| Crystal | Symmetry | System | Method | Remark | Maximum zone-center phonon frequency (no LO-TO splitting) [1/cm] |
|---|---|---|---|---|---|
| Ge1 Mg2 O4 Zn1 | P4mm | - | SevenNet-l3i5 (machine-learned potential) | without LO-TO splitting | 546 |
| MnZn | Pm-3m | - | MACE-MPA-0 (machine-learned potential) | without LO-TO splitting | 221 |
| Al2 Hf1 O6 Sr1 | P4/mmm | - | DFT-PBE | without LO-TO splitting | 834 |
| As1 K1 Mg1 | P4/nmm | - | PW91 | without LO-TO splitting | 304 |
| Na2 O2 Pt1 | Immm | - | DFT-PBE | without LO-TO splitting | 529 |
| Al5 Ni1 Ta2 Ti2 | P4mm | - | PET-OMat-S (machine-learned potential) | without LO-TO splitting | 338 |
| Sn3SiO8 | R-3 | on the lattice of Sn3GeO8 | DFT-PBEsol | without LO-TO splitting | 644 |
| ordered Cd₀.₅Zn₀.₅Se | P4̄m2 | at the lattice parameters of CdZnS₂ | DFT-PBE | without LO-TO splitting | 251 |
| Ag2PbGeS4 | C2/m | - | PET-OMat-S (machine-learned potential) | without LO-TO splitting | 242 |
| Ba1 Ge1 Mg1 | F4̄3m | - | DFT (LDA) | without LO-TO splitting | 180 |
| C5 Mo2 Ta3 | Immm | - | MACE-MPA-0 (machine-learned potential) | without LO-TO splitting | 605 |
| Ag1 Al1 Co1 Ti1 | P4mm | -2.4% biaxial strain parallel to (001) | DFT-PBEsol | without LO-TO splitting | 316 |
| PbGeC2 | P-4m2 | - | DFT-PBEsol | without LO-TO splitting | 633 |
| ordered Sn₀.₂₅Ge₀.₂₅Si₀.₅O₂ | Pm | - | SevenNet-l3i5+D3(BJ) (machine-learned potential) | without LO-TO splitting | 895 |
| ordered Sn₀.₅Si₁.₅Ge₃Pb | P31m | -2.4% biaxial (0001) strain at constant perpendicular cell length | PET-OMat-S (machine-learned potential) | without LO-TO splitting | 354 |
| Y2PtZn | P4/mmm | - | DFT-r2SCAN | without LO-TO splitting | 188 |
| Ag2 I2 Li2 O1 | I4/mmm | - | SevenNet-0 (machine-learned potential) | without LO-TO splitting | 463 |
| MgZn3S4 | P3m1 | -0.75% biaxial strain in the (0001) plane | PET-OMat-S (machine-learned potential) | without LO-TO splitting | 385 |
| B2PN | P-4m2 | at 2 GPa | DFT-PBE | without LO-TO splitting | 904 |
| Ba2 O6 Ru1 Sn1 | P4/mmm | - | MACE-MPA-0 (machine-learned potential) | without LO-TO splitting | 615 |
| C1 Sn7 | P4̄3m | -4.5% biaxial strain parallel to (001) | DFT-PBE | without LO-TO splitting | 435 |
| Ga3Li | Pm-3m | -1.6% biaxial strain in the (111) plane | DFT (LDA) | without LO-TO splitting | 346 |
| B1 In1 N1 P1 | P6̄m2 | - | DFT (LDA) | without LO-TO splitting | 783 |
| Ag3Sb | Pmm2 | - | PET-MAD-S 1.6 (machine-learned potential) | without LO-TO splitting | 140 |